DFT results

According to r2SCAN+rVV10, NdRbTe2 (space group R-3m, rhombohedral) has a K0 of 30 GPa.
According to DFT-r2SCAN, Ca3O6Se (space group R-3, rhombohedral) has a K0 of 117 GPa.
According to r2SCAN+rVV10, barium disulfide (space group C2/c, monoclinic) has a K0 of 40 GPa.
At the DFT-r2SCAN level, C5A3 (pentacalcium trialuminate) shows a K0 of 112 GPa.
At the DFT-r2SCAN level, LaPt4Ga6 (space group P-6m2) shows a K0 of 143 GPa.
According to DFT-r2SCAN, Sr2GaSbO6 (space group Fm-3m) has a K0 of 171 GPa.
At the DFT-r2SCAN level, MgPt4ScSi2 (space group Amm2, orthorhombic) shows a K0 of 174 GPa.
At the DFT-r2SCAN level, CoMoP (space group P-62m, hexagonal) shows a K0 of 268 GPa.
At the r2SCAN+rVV10 level, Br2NbS2 (space group P-1, triclinic) shows a K0 of 27 GPa.
According to DFT-r2SCAN, AsBiIr (space group P21/c, monoclinic) has a K0 of 131 GPa.
At the DFT-r2SCAN level, AuCaZn (space group Pnma, orthorhombic) shows a K0 of 67 GPa.
According to r2SCAN+rVV10, LaSbS2Br2 (space group P21/c) has a K0 of 26 GPa.
At the r2SCAN+rVV10 level, PrTeCl (space group P4/nmm) shows a K0 of 66 GPa.
At the DFT-r2SCAN level, copper selenate (space group Pnma, orthorhombic) shows a K0 of 62 GPa.
At the DFT-r2SCAN level, Re2Sc3Si4 (space group C2/c, monoclinic) shows a K0 of 152 GPa.
According to r2SCAN+rVV10, AuBi2Sr2 (space group C2/m, monoclinic) has a K0 of 40 GPa.
According to r2SCAN+rVV10, Ba2S7Si2Zn (space group C2/c, monoclinic) has a K0 of 44 GPa.
According to r2SCAN+rVV10, C2H8Cl3MnN (space group P21/c, monoclinic) has a K0 of 18 GPa.
At the r2SCAN+rVV10 level, PbS3 (space group P21/m) shows a K0 of 20 GPa.
At the DFT-r2SCAN level, IrMg3Pd2Sn3 (space group P-62m, hexagonal) shows a K0 of 96 GPa.
According to DFT-r2SCAN, EuIrSi3 (space group I4mm, tetragonal) has a K0 of 122 GPa.
According to DFT-r2SCAN, RuSnY (space group P4/nmm, tetragonal) has a K0 of 89 GPa.
According to DFT-r2SCAN, LaPdAl4Ge2 (space group R-3m) has a K0 of 88 GPa.
At the DFT-r2SCAN level, Si2Ti3 (space group P4/mbm, tetragonal) shows a K0 of 153 GPa.